Computed values

| Formula | Space group | Theory | Remark | E_mix (ref. Ru₂PtCoAl₄ and Ru₂PtNiAl₄, both P4/mmm) [meV atom⁻¹] |
|---|---|---|---|---|
| Ru₄Pt₂CoNiAl₈ | I4/mmm | HSE06 | doubtful: it includes the strain energy of another functional's geometry | -43.54 |